compound & system & functional & remark & result \\
\hline
amorphous silicon oxycarbide with 9% C and no H (modelled as Si42C10O64) & one He atom, at one cell's bottleneck, in a ring of 6 Si, 1 C and 5 O atoms, centred 1.78 Å from the nearest atom of the undisturbed glass, closest contact He to O 2.16 Å & PBE0-D3(BJ) on r2SCAN+rVV10 geometries & not checked against measurements; the glass is a bond-switching model & percolation barrier for permeation through the glass, measured from the free gas 0.65 eV; migration barrier from the lowest-energy site to the highest saddle point on the most favorable path through the glass 0.70 eV \\
amorphous SiO2 & one HCl molecule, at one cell's bottleneck, in a ring of 7 Si and 7 O atoms, centred 2.1 Å from the nearest atom of the undisturbed glass, closest contact H to O 2.06 Å & rev-vdW-DF2 on r2SCAN+rVV10 geometries & not checked against measurements; a learned potential made the glass & percolation barrier for permeation through the glass, measured from the free gas 1.08 eV; migration barrier from the lowest-energy site to the highest saddle point on the most favorable path through the glass 1.42 eV \\
organosilicate glass (SiCOH) with two methyl groups to three Si (modelled as Si27C18O45H54) & one Ne atom, at one cell's bottleneck, in a ring of 13 Si and 13 O atoms, centred 1.42 Å from the nearest atom of the undisturbed glass, closest contact Ne to H 2.31 Å & r2SCAN on r2SCAN+rVV10 geometries & not checked against measurements; the glass is a bond-switching model & percolation barrier for permeation through the glass, measured from the free gas 0.21 eV; migration barrier from the lowest-energy site to the highest saddle point on the most favorable path through the glass 0.28 eV \\
amorphous hydrogenated silicon with 10 at.% hydrogen content (simulated as H12Si108) & one HF molecule, at one cell's bottleneck, in a ring of 11 Si atoms, centred 1.46 Å from the nearest atom of the undisturbed glass, closest contact H to H 1.22 Å & r2SCAN+rVV10 & not checked against measurements; a learned potential made the glass; for the intact gas, which may also react with the glass; a lower path may be missing & percolation barrier for permeation through the glass, measured from the free gas 1.06 eV; migration barrier from the lowest-energy site to the highest saddle point on the most favorable path through the glass 1.31 eV; ZPE correction to the activation energy of permeation 0.04 eV \\
glassy ZrO2 & one Ar atom, at one cell's bottleneck, centred 2.23 Å from the nearest atom of the undisturbed glass, closest contact Ar to O 2.59 Å & rev-vdW-DF2 on r2SCAN+rVV10 geometries & not checked against measurements; a learned potential made the glass; bonds of the glass change; what the saddle joins is unconfirmed; the barrier is only a lower bound for its path & percolation barrier for permeation through the glass, measured from the free gas 5.12 eV; migration barrier from the lowest-energy site to the highest saddle point on the most favorable path through the glass 3.84 eV \\
methylated silica glass (SiCOH) with three Si atoms per methyl group (simulation cell Si30C10O55H30) & one Cl2 molecule, at one cell's bottleneck, in a ring of 9 Si and 9 O atoms, centred 2.11 Å from the nearest atom of the undisturbed glass, closest contact Cl to O 2.58 Å & r2SCAN on r2SCAN+rVV10 geometries & not checked against measurements; the glass is a bond-switching model; a lower path may be missing & percolation barrier for permeation through the glass, measured from the free gas 1.26 eV; migration barrier from the lowest-energy site to the highest saddle point on the most favorable path through the glass 1.45 eV \\
amorphous Si4O5N2 & one N2 molecule & PBE0-D3(BJ) on r2SCAN+rVV10 geometries & not checked against measurements; a learned potential made the glass & permeation energy barrier ΔE_perm (top of the easiest pathway through the glass, with the free gas as zero), median value for 5 cells 1.82 eV; overall diffusion barrier along the optimal minimum-energy path (MEP) through the glass, referenced to the lowest-energy site (5-cell median) 2.08 eV \\
a-SiO2 (1 OH per 6 Si, Si36O75H6 supercell) & one Kr atom & r2SCAN on r2SCAN+rVV10 geometries & not checked against measurements; the glass is a bond-switching model & permeation energy barrier ΔE_perm (top of the easiest pathway through the glass, with the free gas as zero), median value for 5 cells 1.62 eV; overall diffusion barrier along the optimal minimum-energy path (MEP) through the glass, referenced to the lowest-energy site (5-cell median) 1.73 eV \\
amorphous organosilica (SiCOH) with a quarter of its siloxane linkages replaced by Si-CH2-Si (represented by Si32C16O48H32) & one HF molecule, at one cell's bottleneck, centred 2.26 Å from the nearest atom of the undisturbed glass, closest contact H to H 1.99 Å & r2SCAN+rVV10 & not checked against measurements; the glass is a bond-switching model & percolation barrier for permeation through the glass, measured from the free gas -0.30 eV; migration barrier from the lowest-energy site to the highest saddle point on the most favorable path through the glass 0.35 eV; ZPE correction to the activation energy of permeation 0.04 eV \\
PSG with a cation fraction P/(P + Si) of 1/9 (model Si32P4O74) & one Xe atom, at one cell's bottleneck, in a ring of 8 Si and 8 O atoms, centred 1.81 Å from the nearest atom of the undisturbed glass, closest contact Xe to O 2.74 Å & r2SCAN on r2SCAN+rVV10 geometries & not checked against measurements; the glass is a bond-switching model & percolation barrier for permeation through the glass, measured from the free gas 3.09 eV; migration barrier from the lowest-energy site to the highest saddle point on the most favorable path through the glass 2.90 eV \\
amorphous SiCN:H dielectric whose H atomic fraction is 21% (represented by Si46N32C26H28) & one NO molecule, at one cell's bottleneck, in a ring of 9 Si, 4 C and 5 N atoms, centred 1.43 Å from the nearest atom of the undisturbed glass, closest contact N to H 1.84 Å & PBE0-D3(BJ) on r2SCAN+rVV10 geometries & not checked against measurements; the glass is a bond-switching model; the search can miss sites where the gas takes an electron or reacts; for the intact gas, which may also react with the glass & percolation barrier for permeation through the glass, measured from the free gas 1.81 eV; migration barrier from the lowest-energy site to the highest saddle point on the most favorable path through the glass 1.81 eV \\
FSG (SiOF) with 7 at.% F (modeled as Si36F8O68) & one HCl molecule, at one cell's bottleneck, centred 2.53 Å from the nearest atom of the undisturbed glass, closest contact H to F 1.75 Å & rev-vdW-DF2 on r2SCAN+rVV10 geometries & not checked against measurements; the glass is a bond-switching model & percolation barrier for permeation through the glass, measured from the free gas 0.43 eV; migration barrier from the lowest-energy site to the highest saddle point on the most favorable path through the glass 0.76 eV \\
amorphous SiOCN with 11 at.% H (Si40O40N18C10H14 model) & one H2 molecule, at one cell's bottleneck, in a ring of 8 Si, 1 C, 2 N and 5 O atoms, centred 2.15 Å from the nearest atom of the undisturbed glass, closest contact H to H 2.09 Å & PBE0-D3(BJ) on r2SCAN+rVV10 geometries & not checked against measurements; the glass is a bond-switching model; the top is approximate, as no saddle converged & percolation barrier for permeation through the glass, measured from the free gas 0.02 eV; migration barrier from the lowest-energy site to the highest saddle point on the most favorable path through the glass 0.18 eV \\
hydrogenated amorphous carbon (a-C:H, 36 at.% H, C96H54 cell) & one H2O molecule, at one cell's bottleneck, in a ring of 28 C atoms, centred 1.41 Å from the nearest atom of the undisturbed glass, closest contact H to C 1.91 Å & r2SCAN+rVV10 & not checked against measurements; the glass is a bond-switching model; for the intact gas, which may also react with the glass & percolation barrier for permeation through the glass, measured from the free gas 0.95 eV; migration barrier from the lowest-energy site to the highest saddle point on the most favorable path through the glass 1.41 eV; ZPE correction to the activation energy of permeation 0.09 eV \\
hydrogenated amorphous silicon-carbon alloy (a-SiC:H) with 42 at.% H (model composition Si40C44H60) & one CO molecule, at one cell's bottleneck, in a ring of 10 Si and 10 C atoms, centred 1.61 Å from the nearest atom of the undisturbed glass, closest contact C to H 1.85 Å & rev-vdW-DF2 on r2SCAN+rVV10 geometries & not checked against measurements; the glass is a bond-switching model; for the intact gas, which may also react with the glass & percolation barrier for permeation through the glass, measured from the free gas 1.78 eV; migration barrier from the lowest-energy site to the highest saddle point on the most favorable path through the glass 2.14 eV \\
amorphous Si40O70 (SiOₓ, x = 1.75) & one Ar atom, at one cell's bottleneck, in a ring of 7 Si and 7 O atoms, centred 1.89 Å from the nearest atom of the undisturbed glass, closest contact Ar to O 2.57 Å & r2SCAN on r2SCAN+rVV10 geometries & not checked against measurements; the glass is a bond-switching model & percolation barrier for permeation through the glass, measured from the free gas 1.76 eV; migration barrier from the lowest-energy site to the highest saddle point on the most favorable path through the glass 1.83 eV \\
hydrogenated amorphous silicon carbonitride (SiCN:H) with 39% H (modelled as Si36N22C28H54) & one He atom, at one cell's bottleneck, in a ring of 12 Si, 5 C and 7 N atoms, centred 1.76 Å from the nearest atom of the undisturbed glass, closest contact He to H 1.93 Å & PBE0-D3(BJ) on r2SCAN+rVV10 geometries & not checked against measurements; the glass is a bond-switching model & percolation barrier for permeation through the glass, measured from the free gas 0.37 eV; migration barrier from the lowest-energy site to the highest saddle point on the most favorable path through the glass 0.41 eV \\